{"formula": "AuBa2P", "sg": "R3m, No. 160", "xc": "GGA-PBEsol", "remark": "doubtful", "average ε∞": 11.31, "static refractive index n(0) averaged over directions": 3.363}
{"formula": "FSeY", "sg": "P-6m2, No. 187", "xc": "r²SCAN", "average ε∞": 5.928, "static refractive index n(0) averaged over directions": 2.435}
{"formula": "O6SeTe", "sg": "Pnn2, No. 34", "xc": "r²SCAN+D3(BJ)", "average ε∞": 4.195, "static refractive index n(0) averaged over directions": 2.048}
{"formula": "Br4KPdRb", "sg": "Pmmm, No. 47", "case": "+2.25% shear strain between [001] and [100]", "xc": "GGA-PBEsol", "remark": "doubtful", "average ε∞": 3.124, "static refractive index n(0) averaged over directions": 1.767}
{"formula": "AsBi2Mg4O12P", "sg": "Amm2, No. 38", "xc": "GGA-PBEsol", "average ε∞": 3.643, "static refractive index n(0) averaged over directions": 1.909}
{"formula": "Cs2CaMgBi2", "sg": "P-4m2", "xc": "GGA-PBEsol", "remark": "doubtful", "average ε∞": 8.295, "average lattice thermal conductivity at 300 K [W/(m K)]": 1.348, "κph(300 K) perpendicular to the c axis [W/(m K)]": 1.673, "lattice thermal conductivity κL along c at 300 K [W/(m K)]": 0.698, "orientation-averaged phonon thermal conductivity at 300 K for isotopically pure material [W/(m K)]": 1.361, "static refractive index n(0) averaged over directions": 2.880}
{"formula": "Ag2GeSiS4", "sg": "Fmm2", "xc": "GGA-PBEsol", "remark": "doubtful", "average ε∞": 8.873, "static refractive index n(0) averaged over directions": 2.979}
{"formula": "Ca2F2Se", "sg": "P-3m1, No. 164", "xc": "GGA-PBEsol", "average ε∞": 3.733, "static refractive index n(0) averaged over directions": 1.932, "ne − no": -0.130}
{"formula": "BrCaCl2Cs", "sg": "P4/mbm, No. 127", "xc": "GGA-PBEsol", "average ε∞": 2.970, "static refractive index n(0) averaged over directions": 1.724, "ne − no": 0.022}
{"formula": "F6KNaTi", "sg": "P312, No. 149", "case": "+3% biaxial strain in the (10-10) plane, other dimensions held", "xc": "r²SCAN+D3(BJ)", "average ε∞": 1.913, "static refractive index n(0) averaged over directions": 1.383}
{"formula": "F7KLuY", "sg": "Amm2, No. 38", "xc": "AK13", "average ε∞": 1.983, "static refractive index n(0) averaged over directions": 1.408}
{"formula": "F3Na3O3W", "sg": "R3, No. 146", "xc": "AK13", "average ε∞": 2.197, "static refractive index n(0) averaged over directions": 1.482, "ne − no": -0.072}